transition-state theory on optB88-vdW//r²SCAN+rVV10 run on chlorinated m-HfO₂(1̄11) (2.3 terminal Cl/nm², 6.9 bridging Cl/nm²), (cyclopentadienyl)tris(dimethylamido)hafnium adsorbed, 1.31 nm² cell, gas at 10 Pa (remark: not checked against measurements; includes the strain of a crowded layer) finished: base-10 logarithm of the equilibrium fractional coverage of the intact adsorbate at 250 °C, without reactions = -6.9
transition-state theory on r²SCAN+rVV10 run on O-terminated TiN(111) with 1 ML O on the sites of the next N layer and H on 1/3 of the O atoms, reaction O-H* + Hf(OtBu)4 → O-Hf(OtBu)3* + tBuOH (Hf(OtBu)4 = tetrakis(tert-butoxo)hafnium), 1.62 nm² cell, gas at 10 Pa (remark: this method missed its lab check on sticking probabilities; a lower, reacted state exists; no saddle was found) finished: log10(net TOF / s⁻¹) at 150 °C, without competing reactions = 4.1, log10(net TOF / s⁻¹) at 250 °C, without competing reactions = 4.0, log10(net TOF / s⁻¹) at 350 °C, without competing reactions = 3.7, log10(net TOF / s⁻¹) at 450 °C, without competing reactions = 2.2
transition-state theory on r²SCAN+rVV10 run on bare Ru(0001) surface, reaction [C4H7O]* + HfCp2Me2 → Me* + [C4H7O]Hf(C5H5)2Me* (HfCp2Me2 = bis(cyclopentadienyl)dimethylhafnium) at a full inhibitor layer of butanal (bound by butanal → C4H7O* + ½ H2; 3.8 per nm²), 1.57 nm² cell, gas at 10 Pa (remark: not checked against measurements; the product can fall back, so it assumes a further step that takes 1 s; with estimated vibrations) finished: log10(net TOF / s⁻¹) at 150 °C, without competing reactions = -3.7, log10(net TOF / s⁻¹) at 250 °C, without competing reactions = -5.6, log10(net TOF / s⁻¹) at 350 °C, without competing reactions = -7.0
optB88-vdW//r²SCAN+rVV10 run on a-SiO₂ with 4.1 F/nm², reaction MoOCl4 → MoOCl3* + Cl*, 1.45 nm² cell (remark: r2SCAN+rVV10 missed its lab check on barriers; one patch of a glass that a learned potential made; the slab has a lower form) finished: energy barrier with respect to the adsorbed state = 2.76 eV, apparent barrier (transition state vs. separated reactants) = 1.90 eV
rev-vdW-DF2//r²SCAN+rVV10 run on bare Cu(111), reaction [C5H7O2]* + HfCp2Me2 → Me* + [C5H7O2]Hf(C5H5)2Me* (HfCp2Me2 = bis(cyclopentadienyl)dimethylhafnium) at a full inhibitor layer of acetylacetone (enol) (bound by Hacac → C5H7O2* + ½ H2; 2.7 per nm²), 1.48 nm² cell (remark: not checked against measurements) finished: ΔE_rxn (separated reactants → adsorbed products) = -1.07 eV
r²SCAN+rVV10 run on bare W(110), reaction Al(iBu)3 → C12H26Al* + H* (by C-H scission; Al(iBu)3 = triisobutylaluminium) at a full inhibitor layer of (dimethylamino)trimethylsilane (bound by SiMe3(NMe2) → SiC5H14N* + ½ H2; 2.0 per nm²), 1.48 nm² cell (remark: the inhibitors move aside, over an unknown barrier) finished: Bader charge on the reacting C atom in the transition state = -0.22 e, Bader charge on the reacting H atom in the transition state = -0.18 e
transition-state theory on ωB97M-V//r²SCAN+rVV10 run on Si(110):H with one Si–H bond per top-layer atom, reaction Si-H* + Ru(dmbd)(CO)3 → Si-Ru(CO)3(dmbd·H)* (Ru(dmbd)(CO)3 = tricarbonyl(2,3-dimethylbutadiene)ruthenium), 1.25 nm² cell, gas at 10 Pa (remark: r2SCAN+rVV10 missed its lab check on sticking probabilities; the product can fall back, so it assumes a further step that takes 1 s; with estimated vibrations) finished: log10(net TOF / s⁻¹) at 150 °C, without competing reactions = -17.2, log10(net TOF / s⁻¹) at 250 °C, without competing reactions = -16.5, log10(net TOF / s⁻¹) at 350 °C, without competing reactions = -16.0, log10(net TOF / s⁻¹) at 450 °C, without competing reactions = -15.7
rev-vdW-DF2//r²SCAN+rVV10 run on molybdenum (110) surface with an ordered (2×1) oxygen adlayer in three-fold hollows at half-monolayer coverage, reaction Hf(NMe2)4 → HfC6H18N3* + C2H6N* (Hf(NMe2)4 = tetrakis(dimethylamido)hafnium) at a full inhibitor layer of butanethiol (bound by BuSH → C4H9S* + ½ H2; 5.0 per nm²), 1.82 nm² cell (remark: not checked against measurements; from a constrained structure, not a true saddle; the inhibitors move aside, over an unknown barrier) finished: apparent barrier (transition state vs. separated reactants) = 5.75 eV, energy barrier with respect to the adsorbed state = 6.36 eV
HSE06-D3(BJ)//r²SCAN+rVV10 run on H/Si₀.₅Ge₀.₅(100)-(2×1) (two H per dimer, one on each atom), reaction MoOCl4 → MoCl4* + O*, 1.22 nm² cell (remark: not checked against measurements; one random arrangement of the alloy; other bonds change too) finished: reaction energy before product desorption, relative to the separated reactants, with the surface annealed = -2.12 eV